Simulation summary

| Formula | Space group | Method | Result |
|---|---|---|---|
| TiNb₃Al₈ intermetallic | #99 | DFT-r2SCAN | density 4.70 g cm⁻³; decomposition energy (negative if stable) 24 meV atom⁻¹; cohesive energy per atom 4.83 eV per atom; Fermi-level density of states 0.20 per eV per atom |
| Th₂O₂S | #164 | DFT-PBEsol | density 9.93 g cm⁻³; decomposition energy (negative if stable) 30 meV atom⁻¹; Fermi-level density of states 0.32 per eV per atom |
| silver copper tungsten sulfide AgCuWS₄ | #23 | DFT-r2SCAN | density 4.81 g cm⁻³; decomposition energy (negative if stable) 29 meV atom⁻¹; cohesive energy per atom 4.27 eV per atom |
| Ti₁₃P₂S₂₇ | #146 | HSE06+D3 | density 3.13 g cm⁻³; decomposition energy (negative if stable) 97 meV atom⁻¹ |